Calculated properties

When Zr3SiO (space group No. 63) is calculated with HSE, the frequency of the lowest Γ-point optical mode (negative values denote imaginary frequencies) is 130.6 1/cm.